{"formula": "reaction SiHCl3* → SiHCl2* + Cl* on Si-terminated MnP-type RhSi(011) (axes b < a < c) precovered with 3.8 PF3 per nm²", "case": "A = 1.58 nm²", "xc": "rev-vdW-DF2", "Si–Cl distance in the transition state, breaking bond [Å]": 2.33, "rigid-slab imaginary frequency at the first-order saddle point, given as a positive number [cm-1]": 174, "Q_ads^TS (Bader, net) [e]": -0.21, "ZPVE correction to the forward barrier height [eV]": -0.02}
{"formula": "SiH2Cl2* → SiH2Cl* + Cl* on Co/Si-terminated CoSi(100) with 1.3 iPr-amd per nm²", "case": "1.56 nm² cell, iPr-amd: N,N'-diisopropylacetamidinate", "xc": "rev-vdW-DF2", "remark": "the barrier may be too high, as the path starts above the reactants' lowest state", "Si–Cl distance in the transition state, breaking bond [Å]": 2.58, "rigid-slab imaginary frequency at the first-order saddle point, given as a positive number [cm-1]": 67, "Q_ads^TS (Bader, net) [e]": -0.52, "ZPVE correction to the forward barrier height [eV]": -0.02}
{"formula": "decomposition of SiHCl3* to SiHCl2* + Cl* over silicon-terminated tetragonal WSi2(112) with preadsorbed oxygen (12.9 atoms/nm²)", "case": "A = 1.24 nm²", "xc": "rev-vdW-DF2", "remark": "the surface itself rearranges; may include a further rebuilding of the surface; the barrier may be too low, as DFT didn't follow the whole path", "Si–Cl distance in the transition state, breaking bond [Å]": 3.07, "rigid-slab imaginary frequency at the first-order saddle point, given as a positive number [cm-1]": 23, "Q_ads^TS (Bader, net) [e]": -0.59, "ZPVE correction to the forward barrier height [eV]": -0.06}